Compound & Space group & Method & G [GPa] & Modulus of elasticity [GPa] & Transverse contraction ratio & Density [g cm⁻³] & Incompressibility K [GPa] & Universal anisotropy index A^U & observed \\
\hline
Ba$_2$Sr(AsO$_4$)$_2$ & R$\bar{3}$m & r²SCAN & 37.4 & 97.3 & 0.30 & 5.35 & 80.2 & 0.23 & - \\
Ni$_5$CuAl$_2$ & I4/mmm & r²SCAN & 94.0 & 243 & 0.29 & 7.70 & 197 & 1.6 & - \\
HfZrTiRh & Imm2 & r²SCAN & 50.1 & 134 & 0.33 & 9.49 & 133 & 0.13 & - \\
Mg$_2$[B$_2$O$_4$(OH)](OH) & P2$_1$/c & r²SCAN & 62.4 & 157 & 0.26 & 2.76 & 103 & 1.3 & density = 2.62 g/cm³ (szaibelyite) \\
Au$_2$Ga$_2$Al & P6$_3$/mmc & r²SCAN & 27.7 & 76.5 & 0.38 & 10 & 104 & 5.1 & - \\
NiIrAs & P4/nmm & r²SCAN & 60.1 & 166 & 0.38 & 13.6 & 224 & 0.21 & - \\
half-Heusler MgCuBi & F$\bar{4}$3m & r²SCAN & 34.1 & 86.9 & 0.28 & 7.66 & 64.4 & 0.20 & - \\
Mo$_2$(PO$_4$)(P$_2$O$_7$) & C2 & r2SCAN+U & 38.9 & 100 & 0.29 & 3.54 & 76.5 & 1.4 & - \\
CaCu$_3$Se$_3$ & R$\bar{3}$ & r²SCAN & 22.5 & 59.6 & 0.32 & 5.48 & 55.7 & 0.84 & - \\
Cs$_2$MnS$_2$ & Ibam & r2SCAN+rVV10 & 6.4 & 17.7 & 0.38 & 4.01 & 25.2 & 12 & - \\
RuRhPt6 & C2/m & r²SCAN & 94.5 & 253 & 0.34 & 19.1 & 258 & 0.31 & - \\
Heusler Ni$_2$HfAl & - & r²SCAN & 49.9 & 137 & 0.37 & 9.72 & 174 & 0.00 & - \\
ZrFe$_4$Cu & F$\bar{4}$3m & r²SCAN & 74.9 & 192 & 0.28 & 7.70 & 146 & 0.36 & - \\
Y$_3$AuSe$_2$ & Immm & r2SCAN+rVV10 & 38.8 & 99.7 & 0.28 & 7.01 & 77.2 & 1.1 & - \\
Cd(C$_4$H$_3$N$_2$Cl)$_2$(SCN)$_2$ & P$\bar{1}$ & r2SCAN+rVV10 & 6.9 & 17.6 & 0.28 & 1.97 & 12.3 & 3.1 & - \\
Cs$_2$TaCl$_6$ & Fm$\bar{3}$m & r2SCAN+rVV10 & 4.8 & 13.2 & 0.36 & 4.11 & 16.0 & 7.9 & - \\